First-principles data

| Crystal | Symmetry | Case | Theory | Result |
|---|---|---|---|---|
| barium chromate | I4_1/amd, tetragonal | Cs atom occupying a Ba lattice site (Cs(Ba)), 1 of 6 replaced | r2SCAN | cell length a 7.948 Å; c 6.961 Å; average nearest-neighbor distance at the 8-coordinate dopant site 2.889 Å; ΔV_atom/V_atom 3.149 % |
| La2Ni3Ga2 intermetallic | P2_1/m, monoclinic | - | r2SCAN | cell length a 4.101 Å; b-axis length 7.042 Å; c 9.228 Å |
| GeSi6C | Pmm2 | - | r2SCAN | cell length a 3.669 Å; b-axis length 3.671 Å; c 10.47 Å |
| Hf5Te8 | C2/m | - | r2SCAN | cell length a 13.32 Å; b-axis length 8.089 Å; c 9.603 Å |
| InGa14Al9N15P9 | P31m | - | r2SCAN | cell length a 5.909 Å; c 22.69 Å |
| LaScNiS3 (lanthanum scandium nickel sulfide) | P2_1/m, monoclinic | - | r2SCAN | cell length a 7.808 Å; b-axis length 3.775 Å; c 8.309 Å |
| In4GaN5 (indium gallium nitride) | R3m, rhombohedral | Sb atom occupying a N lattice site (Sb(N)) (site 5 of 5), 1 of 15 replaced | r2SCAN | cell length a 3.535 Å; c 43.47 Å; average nearest-neighbor distance at the 4-coordinate dopant site 2.583 Å; ΔV_atom/V_atom 6.252 % |
| SnGeC2 | P-4m2, tetragonal | - | HSE06 | cell length a 3.383 Å; c 9.642 Å; mass density 6.480 g/cm³; mean nearest-neighbor separation 2.060 Å; mean nearest-neighbour (NN) distance of tin for a coordination number of 4 2.143 Å |